DFT results

## silicon, interstitial N atom, charge 0, spin 1/2, about Cs symmetry, nucleus: Si with 4 Si at 2.33 to 2.36 Å, 3.72 Å from the atom with the most spin, mean of 2 alike
r2SCAN on HSE06 geometries results
net spin on the atom (in its Voronoi cell): 0.030 electrons